DFT results

Task: estimate the DFT-r2SCAN result for Mn4PtNi (Cmmm, #65) (remark: doubtful: it relaxed to a cell whose proportions differ from the given one's by over 8%).
Answer: electronic DOS in a window of about ±0.2 eV centered on the Fermi energy 0.658 states/eV per atom, spin polarisation near the Fermi level -54.77 %, G_Hill 53.89 GPa, VRH-averaged elastic modulus E 135.1 GPa, max. atomic spin moment ms 4.042 μB and Poisson's ratio (Hill) 0.253

Q: What does DFT-r2SCAN give for PdPtSi2 (Pmc21)?
A: The electronic DOS in a window of about ±0.2 eV centered on the Fermi energy is 0.256 states/eV per atom.

Task: estimate the r²SCAN+rVV10+SOC result for In4AlAs3Sb2 (R3m, #160) (+0.75% (0001) biaxial strain).
Answer: electronic DOS in a window of about ±0.2 eV centered on the Fermi energy 0.018 states/eV per atom

Task: estimate the HSE12s result for Ir3InAl2 (P4/mmm, #123).
Answer: electronic DOS in a window of about ±0.2 eV centered on the Fermi energy 0.209 states/eV per atom

Q: What does DFT-PBEsol give for Sc2PtO2 (I4/mmm, #139) (remark: doubtful)?
A: The electronic DOS in a window of about ±0.2 eV centered on the Fermi energy is 0.036 states/eV per atom.

Task: estimate the DFT-HSE06 result for HfZrMoRh (P4mm, #99).
Answer: electronic DOS in a window of about ±0.2 eV centered on the Fermi energy 0.608 states/eV per atom and mean magnitude of the group velocity on the Fermi surface 4.363 10⁵ m/s

Q: What does HSEsol give for NiPt2 (I4/mmm, #139)?
A: The electronic DOS in a window of about ±0.2 eV centered on the Fermi energy is 0.381 states/eV per atom, the spin polarisation near the Fermi level is -27.02 % and the max. atomic spin moment ms is 1.297 μB.

Task: estimate the vdW-DF2 result for TcPd2PtO6 (Cmmm).
Answer: electronic DOS in a window of about ±0.2 eV centered on the Fermi energy 0.702 states/eV per atom

Task: estimate the DFT-r2SCAN result for BaSrPdAg (Amm2, #38) (-2% (001) biaxial strain).
Answer: electronic DOS in a window of about ±0.2 eV centered on the Fermi energy 0.475 states/eV per atom, mean magnitude of the group velocity on the Fermi surface 5.372 10⁵ m/s, strain energy Es 4.301 meV/atom and avg. in-plane stress (+ = tension) -1.110 GPa

Task: estimate the AM05 result for TiMo2Al2 (P4/mbm, #127).
Answer: electronic DOS in a window of about ±0.2 eV centered on the Fermi energy 0.387 states/eV per atom

Q: What does DFT-r2SCAN give for Sb2AlAs3 (P-3m1, #164)?
A: The electronic DOS in a window of about ±0.2 eV centered on the Fermi energy is 0.352 states/eV per atom, the Drude plasma energy ħω_p averaged over directions is 6.134 eV, the Drude ħω_p (ab-plane component) is 6.015 eV, the Drude ħω_p (c-axis component) is 6.364 eV, the ρ0λ averaged over transport directions is 12.50 10⁻¹⁶ Ω m² and the basal-plane ρλ is 13.04 10⁻¹⁶ Ω m².

Task: estimate the DFT-PBEsol result for MgLaAg2Al (I-4m2, #119) (same cell size and shape as MgLaCu2Al).
Answer: electronic DOS in a window of about ±0.2 eV centered on the Fermi energy 0.797 states/eV per atom